Calculated properties

Compound, Symmetry, System, Theory, d(H–O) at the defect [Å], d(H···O) from the defect H to the closest acceptor it faces [Å]
ordered Hf0.5Zr0.5O2, Pc, "La_Hf–H_i complex, polar o-phase, Hf/Zr on alternating (001) planes, q = 0, defect point group C1", RPBE at r²SCAN's lattice, 0.979, 1.902